First-principles data

crystal & symmetry & method & formation energy [eV/atom] \\
\hline
InGe2 & R-3m, rhombohedral & r2SCAN & 0.0 \\